DFT results

When ordered HfS1.5Se0.5 [P3m1] (at 2 GPa) is calculated with LDA, the computed lowest direct bandgap is 1.213 eV.

We ran HSE06@PBE on MgCdZnO3 [Cm] and found that its computed lowest direct bandgap is 2.246 eV.

When MnTiP2 [P-3m1] is calculated with PET-OMat-S (machine-learned potential), the atomic volume is 14.5 Å3/atom.

When Ge2SSe [R-3m] is calculated with LAK (remark: doubtful: it includes the strain energy of another functional's geometry), the formation energy from the elements is 0.00 eV atom⁻¹.

We ran LDA on Si2CGe [I-42d] and found that its min. optical phonon freq. at Γ (imag. as negative) is 155.1 cm-1.

When tetragonal NaBH4 [P42/nmc] is calculated with PBEsol, the formation energy from the elements is -0.33 eV atom⁻¹. In the lab, NaBH4 (Fm-3m) shows a formation enthalpy of -188.6 kJ/mol (298 K).

We ran r2SCAN on ordered Ga0.5Al0.5N [P3m1] (-1.6% biaxial strain in the (0001) plane) and found that its computed bandgap energy is 3.44 eV.

We ran GFN1-xTB (tight binding) on ordered Sn0.25Si0.75C [Amm2] (-0.8% uniaxial strain along [100]) and found that its directional harmonic mean hole mass ⟨1/mh*⟩⁻¹ is 0.877 m₀, its strain energy per atom is 0.843 meV/atom and its uniaxial stress (tension positive) is -2.886 GPa.

We ran rev-vdW-DF2 on CuZr [Cmcm] (-1.5% biaxial strain in the (100) plane) and found that its atomic volume is 17.3 Å3/atom.

We ran LDA on CoNiGeSi [P21/m] and found that its computed bandgap energy is 0.00 eV.

When InAlPSb [Pmm2] is calculated with LAK, the atomic volume is 28.4 Å3/atom.

When ordered In0.5Al0.5P0.5As0.5 [P3m1] (-0.5% biaxial strain in the (0001) plane) is calculated with PBEsol, the perpendicular strain ε⊥ along the (0001) normal is 0.263 %.

We ran PBEsol on Al3SbAs2 [P3m1] (+6.75% shear strain between [11-20] and [1-100]) and found that its computed lowest direct bandgap is 0.352 eV.

When NaNi2 [Fd-3m] is calculated with PET-OMat-S (machine-learned potential), the polycrystalline longitudinal sound velocity is 5.223 km s⁻¹, the S-wave velocity of the polycrystalline material is 2.997 km s⁻¹ and the Debye temperature from elastic constants is 410.5 K.

When Pb2InPO6 [P4/mmm] is calculated with MACE-MPA-0 (machine-learned potential) (remark: without LO-TO splitting), the top zone-centre optical mode is 1029 cm-1.

We ran PBEsol on NbCo2Al [P4/mmm] and found that its magnetic moment per atom is 0.37 Bohr magnetons per atom. Experiment gives NbCo2Al (L2_1, Fm-3m) a saturation moment per atom of 0.338 μB.